LiTiPtAl (F-43m), on the lattice of LiTiPtGa
functional: PBE0
calculated band gap: 2.37 eV

Zr2RhGe (No. 11)
functional: HSEsol
calculated band gap: 0.00 eV